* KNa5P2 (space group No. 187): LDA (remark: doubtful: it includes the strain energy of another functional's geometry) mixing enthalpy with respect to P63/mmc Na3P and P63/mmc K3P 53.66 meV atom⁻¹